| crystal | symmetry | case | method | remark | result |
|---|---|---|---|---|---|
| Ag4Ga3MgSr2 | P-4m2, #115 | - | r²SCAN | - | lattice constant a 4.486 Å; length of lattice vector c 11.14 Å |
| HfPt3S8 | C2/m | sheet, 1 layer | r²SCAN+D3(BJ) | - | energy of cleavage 0.36 J/m² |
| BeGeN2 | I-42d, #122 | (110) facet, 4.4 Å thick | HSE | - | surface energy σ 2.39 J/m² |
| B2Ta3 | P4/mbm, #127 | - | HISS | - | density of states N(E) averaged over approximately EF ± 0.4 eV 0.205 states/eV per atom |
| Nb5Pd2 | I4/mmm, #139 | - | HSE | - | calculated energy band gap 0.00 eV |
| La2NiCuGe2 | P-6m2 | (11-20) surface, 8.3 Å film | GGA-PBEsol | - | density of states N(E) averaged over approximately EF ± 0.2 eV 0.900 states/eV per atom |
| In7Rh5 | I4mm, #107 | neutral missing In atom (v_In) (site 2 of 3), Rh-rich limit, 36-atom supercell | r²SCAN+SOC | doubtful: it includes the strain energy of another functional's geometry | E_form 1.70 eV |
| BaAgSn | P4/nmm | (100) surface, 7.3 Å film | r²SCAN | - | mean nearest-neighbour (NN) spacing 3.007 Å; extent of the slab's atomic coordinates along the surface normal 5.147 Å; shortest interatomic contact 2.803 Å |
| AlN4ScY2 | I-4, #82 | neutral missing Al atom (v_Al), 40-atom cell, μi = μi(pure element) | GGA-PBEsol | - | E_form 8.94 eV |
| BaPdAgSn2 | Cmme | - | GGA-PBEsol | - | lattice constant a 6.698 Å; lattice constant b 6.711 Å; length of lattice vector c 10.95 Å |
| C4MoTi4 | I4/m, #87 | (100) facet, 6.8 Å thick | GGA-PBEsol | - | density of states N(E) averaged over approximately EF ± 0.2 eV 0.476 states/eV per atom |
| N3Sc4Zn | P6_3/mmc, #194 | - | HSE | - | density of states N(E) averaged over approximately EF ± 0.4 eV 0.270 states/eV per atom |